## CaMnF4 [I4/mcm], +2.4% biaxial strain in the (001) plane
PBEsol+U results
maximum local spin moment: 4.740 μ_B

## Ge1 Pt3 Si1 [Cmcm], (001) plane strained biaxially by -1%
r²SCAN results
lattice constant a: 3.233 angstrom
lattice constant b: 12.18 angstrom
cell parameter along the c axis: 7.813 angstrom
density ρ: 14.81 g/cc
average nearest-neighbor distance: 2.527 angstrom
shortest bond length from Ge to its first coordination sphere: 2.547 angstrom

## Co3 Ni1 Si8 [R-3m], uniaxial [1-100] strain of -2%
LDA results
density of states N(E) averaged over approximately EF ± 0.4 eV: 0.257 states/eV per atom
E(ε) − E(0): 3.418 meV per atom
uniaxial stress (+ tensile, − compressive): -4.519 GPa

## F1 Ge2 N1 [Aem2]
PBEsol results
remark: doubtful: it includes the strain energy of another functional's geometry
E_f: -0.43 eV per atom